DFT results

Task: estimate the r²SCAN+D4 result for trigonal Ag2 Li4 Te3 (P3̄m1, no. 164).
Answer: density ρ 4.98 g/cc and ΔE vs. competing phases 19 meV atom⁻¹

Task: estimate the r²SCAN result for hexagonal B4 Cd1 Sc2 Zr1 (P6̄m2, no. 187).
Answer: density ρ 5.27 g/cc, ΔE vs. competing phases 51 meV atom⁻¹, cohesive energy (E_coh) 5.71 eV/atom and DOS(E_F) 0.49 per eV per atom

Task: estimate the r²SCAN result for Ir3Sn2Ge (P-62m).
Answer: density ρ 12.90 g/cc, ΔE vs. competing phases 45 meV atom⁻¹, cohesive energy (E_coh) 5.55 eV/atom and DOS(E_F) 0.20 per eV per atom

Q: What does r²SCAN+U give for Lu2CrSbO7 (C2/c)?
A: The density ρ is 8.20 g/cc and the ΔE vs. competing phases is -16 meV atom⁻¹.

Q: What does r²SCAN+rVV10 give for orthorhombic C₈H₈Br (C222, no. 21)?
A: The density ρ is 1.63 g/cc, the ΔE vs. competing phases is 208 meV atom⁻¹, the cohesive energy (E_coh) is 4.77 eV/atom and the DOS(E_F) is 0.07 per eV per atom.

Q: What does r²SCAN give for tetragonal Ir1 Lu1 Si3 (I4mm, no. 107)?
A: The density ρ is 9.03 g/cc, the ΔE vs. competing phases is 45 meV atom⁻¹, the cohesive energy (E_coh) is 5.83 eV/atom and the DOS(E_F) is 0.23 per eV per atom.

Task: estimate the r²SCAN result for tetragonal Au16 Ca9 La6 Li10 Mg4 Te15 (P4/mmm, no. 123).
Answer: density ρ 7.21 g/cc, ΔE vs. competing phases 54 meV atom⁻¹, cohesive energy (E_coh) 3.77 eV/atom and DOS(E_F) 0.22 per eV per atom

Q: What does GGA-PBEsol give for hexagonal O1 Sc1 (P6₃/mmc, no. 194)?
A: The density ρ is 4.68 g/cc, the ΔE vs. competing phases is 8 meV atom⁻¹ and the DOS(E_F) is 0.30 per eV per atom.

Q: What does r²SCAN give for AlBO3 (Pbca) (no spin)?
A: The density ρ is 3.69 g/cc and the cohesive energy (E_coh) is 6.57 eV/atom.

Task: estimate the r²SCAN result for monoclinic Ba1 Mg2 O7 Si2 (C2/c, no. 15).
Answer: density ρ 3.72 g/cc, ΔE vs. competing phases 3 meV atom⁻¹ and cohesive energy (E_coh) 6.04 eV/atom

Task: estimate the r²SCAN result for rhombohedral Ca5 Mg1 N8 O2 Zn8 (R3̄m, no. 166).
Answer: density ρ 5.07 g/cc and ΔE vs. competing phases 33 meV atom⁻¹

Q: What does r²SCAN give for monoclinic As1 K1 O7 P2 (C2/c, no. 15) (no spin)?
A: The density ρ is 3.03 g/cc and the cohesive energy (E_coh) is 4.87 eV/atom.

Q: What does r²SCAN give for monoclinic N4 W2 Zr1 (Cc, no. 9)?
A: The density ρ is 10.65 g/cc, the ΔE vs. competing phases is 28 meV atom⁻¹ and the cohesive energy (E_coh) is 6.93 eV/atom.

Q: What does r²SCAN give for triclinic Ga1 Ge1 Nd1 O6 Sr1 (P1̄, no. 2)?
A: The density ρ is 6.92 g/cc.

Q: What does r²SCAN+rVV10 give for NdAsO3 (P21/m)?
A: The density ρ is 6.64 g/cc and the ΔE vs. competing phases is 18 meV atom⁻¹.

Task: estimate the r²SCAN result for orthorhombic Ni3 Ta1 (Pmmn, no. 59).
Answer: density ρ 12.39 g/cc, ΔE vs. competing phases -68 meV atom⁻¹, cohesive energy (E_coh) 5.79 eV/atom and DOS(E_F) 0.59 per eV per atom

Q: What does r²SCAN give for HfGeS3 (Pnma)?
A: The density ρ is 4.76 g/cc, the ΔE vs. competing phases is 7 meV atom⁻¹ and the cohesive energy (E_coh) is 5.02 eV/atom.

Task: estimate the r²SCAN result for tetragonal Mo2 Si6 Ta1 (I4/mmm, no. 139).
Answer: density ρ 7.28 g/cc, ΔE vs. competing phases 33 meV atom⁻¹, cohesive energy (E_coh) 5.68 eV/atom and DOS(E_F) 0.18 per eV per atom

Task: estimate the r²SCAN+U result for trigonal Mg2 O3 Ti1 (P3̄m1, no. 164).
Answer: density ρ 4.12 g/cc and ΔE vs. competing phases 55 meV atom⁻¹

Task: estimate the r²SCAN+rVV10 result for trigonal In2 Nd1 O6 Y1 (P31m, no. 157).
Answer: density ρ 6.43 g/cc and ΔE vs. competing phases 16 meV atom⁻¹

Task: estimate the r²SCAN result for Lu5Zr2TiN8 (P-3m1).
Answer: density ρ 10.05 g/cc, ΔE vs. competing phases 119 meV atom⁻¹, cohesive energy (E_coh) 6.67 eV/atom and DOS(E_F) 0.11 per eV per atom

Q: What does r²SCAN+U give for rhombohedral Mg15 Ni1 O16 (R3̄m, no. 166)?
A: The density ρ is 3.80 g/cc and the ΔE vs. competing phases is 3 meV atom⁻¹.

Task: estimate the optB86b-vdW result for triclinic Be1 F5 N1 O1 Ru1 (P1̄, no. 2).
Answer: density ρ 3.27 g/cc and ΔE vs. competing phases 40 meV atom⁻¹

Q: What does r²SCAN+rVV10 give for Ra7BaPd2Te2 (P3m1)?
A: The density ρ is 5.77 g/cc and the cohesive energy (E_coh) is 3.13 eV/atom.

Q: What does r²SCAN give for orthorhombic Be1 N2 Si1 (Pmc2₁, no. 26)?
A: The density ρ is 3.26 g/cc, the ΔE vs. competing phases is -139 meV atom⁻¹ and the cohesive energy (E_coh) is 5.91 eV/atom.
In experiments on Be1 N2 Si1 (wurtzite, P63mc), the density is 3.24 g/cm³ (X-ray density).

Q: What does r²SCAN+D4 give for Mo6P5Te2 (R3m)?
A: The density ρ is 7.55 g/cc, the ΔE vs. competing phases is 39 meV atom⁻¹ and the DOS(E_F) is 0.37 per eV per atom.

Task: estimate the r²SCAN+rVV10 result for tetragonal As8 Ge4 Mg3 Zn1 (P4̄, no. 81).
Answer: density ρ 4.46 g/cc, ΔE vs. competing phases 19 meV atom⁻¹ and cohesive energy (E_coh) 3.29 eV/atom

Q: What does r²SCAN+rVV10 give for triclinic Dy4 Hf1 Mg2 O12 Zr1 (P1̄, no. 2)?
A: The density ρ is 8.04 g/cc and the ΔE vs. competing phases is 34 meV atom⁻¹.

Q: What does r²SCAN+rVV10 give for monoclinic S3 Sb1 Sc1 (P2₁/m, no. 11)?
A: The density ρ is 3.42 g/cc and the cohesive energy (E_coh) is 4.46 eV/atom.

Task: estimate the r²SCAN+U+rVV10 result for monoclinic Br4 Mn3 Pb2 Se3 (C2/m, no. 12).
Answer: density ρ 6.07 g/cc and ΔE vs. competing phases 21 meV atom⁻¹

Task: estimate the r²SCAN+U result for trigonal Ag3 Na1 Ni1 O6 Pb1 (P312, no. 149).
Answer: density ρ 7.20 g/cc

Q: What does r²SCAN+rVV10 give for K2CdSnTe4 (I-42m)?
A: The density ρ is 5.01 g/cc, the ΔE vs. competing phases is -27 meV atom⁻¹ and the cohesive energy (E_coh) is 2.85 eV/atom.